| Compound | Symmetry | System | Theory | Remark | Result | measured |
|---|---|---|---|---|---|---|
| Sc4Fe3Pd | Cmmm | on the lattice of Sc4Ru3Pd | DFT-r2SCAN | - | density of states within about 0.2 eV of the Fermi level 1.112 states/eV per atom; spin polarisation near the Fermi level -56.17 %; largest spin moment on one atom 2.543 μB | - |
| monoclinic LuS4Ta | P2/m | on the lattice of ScTaS4 | r²SCAN+D3(BJ) | - | mean distance to the nearest neighbour 2.462 Å; mean distance from the Lu site to its 6 nearest neighbours 2.599 Å | - |
| Co3FeNi4 | Cm | - | DFT-PBEsol | - | volume 10 Å³ per atom | - |
| BaMgS2 | Pmmn | - | DFT-r2SCAN | - | bulk modulus 53 GPa | - |
| Ni5Ag3 | Fmmm | -1.2% uniaxial strain along [100] | DFT-r2SCAN | - | magnetic moment 0.4 μB per atom | - |
| trigonal GeMn2Rh3 | P-3m1 | at 6 GPa | DFT-r2SCAN | - | density of states within about 0.2 eV of the Fermi level 0.242 states/eV per atom; spin polarisation near the Fermi level 61.84 %; largest spin moment on one atom 3.894 μB; orbital moment of the most magnetic element 0.014 μB | - |
| tetragonal PdSc5Sn4 | P4/mmm | - | v2-sregTM | - | density of states within about 0.2 eV of the Fermi level 0.919 states/eV per atom | - |
| Cu2MnSn | Fm-3m | spins tetrahedral | DFT-HSE06 | - | magnetic moment 0.0 μB per atom | Cu2MnSn (Fm-3m): saturation moment per atom = 1.02 μB (printed as average moment per Mn atom) |
| tetragonal Bi2BrClO8Sb4 | I4/mmm | - | TASK | - | hole mass (harmonic mean over directions) 0.786 m_e | - |
| ReO3-type F3Sc | - | -2% uniaxial strain along [110] | DFT (LDA) | - | energy relative to the unstrained cell 1.460 meV/atom; uniaxial stress, positive in tension -1.268 GPa | - |
| cubic Br6CsV | F-43m | - | DFT-r2SCAN | - | volume 37 Å³ per atom | - |
| Mn2AlPt | P4/mmm | - | DFT-HSE06 | not the ground state | density of states within about 0.2 eV of the Fermi level 0.363 states/eV per atom; spin polarisation near the Fermi level -16.64 %; largest spin moment on one atom 4.140 μB | - |